Calculated properties

1. Sr3Al2SnGe (space group Imm2): r²SCAN+D3(BJ)-ATM density of states within about 0.2 eV of the Fermi level 0.261 states/eV per atom
2. BaCd, (110) surface slab, about 9 Å thick, with strontium in place of the outermost barium: DFT-PBEsol density of states within about 0.2 eV of the Fermi level 0.844 states/eV per atom